Within r2SCAN+D3(BJ), AlB7N8 (space group Imm2) is found to have a volume of 9.7 Å³/atom.

CdMg3S2Se2 (space group Cmm2) (+1.5% biaxial strain in the (001) plane) was studied in DFT-PBE, where its volume equals 26.1 Å³/atom.

Within MACE-MPA-0 (machine-learned potential), L12 Pt3Ni is found to have a volume of 14.6 Å³/atom.

Within TPSS, PbC3 (space group P-4m2) is found to have a volume of 12.1 Å³/atom.

InGa2BN4 (space group Cm) was studied in DFT-PBEsol, where its volume equals 10.8 Å³/atom.

Within DFT-PBEsol, Al2CS (space group R3m) (-2.4% biaxial strain in the (0001) plane) is found to have a volume of 14.9 Å³/atom.

Ti2Si3C3Sn2 (space group R3m) was studied in DFT (LDA), where its volume equals 14.9 Å³/atom.

Within GFN1-xTB (tight binding), Ga3AlO6 (space group Cm) (-1% biaxial strain in the (010) plane) is found to have a volume of 10.9 Å³/atom.